crystal	symmetry	system	method	remark	specific surface energy [J/m²]
SrLa2BeN3	P4/mmm, No. 123	(101) slab	PBEsol	-	0.96
TaNb2Re3	P-3m1, No. 164	(10-14) slab	r²SCAN	-	3.45
Nd2Ni2In	Cmmm, No. 65	(061) slab, no spin	r²SCAN	-	1.12
Lu2OsAl3	R-3m	(11-20) surface	r²SCAN	-	1.68
(NH4)3LiSn4F12	P1, No. 1	(20-1) slab	r²SCAN	-	0.15
211 MAX phase Ta2AlC	-	(10-10) slab	r²SCAN	-	2.25
Ti3Os5Ge2	R-3m	(01-12) surface	r²SCAN	may be polar	3.05
IrCuGa2	P4/mmm	(111) surface	r²SCAN	perhaps lowered by a distortion	0.86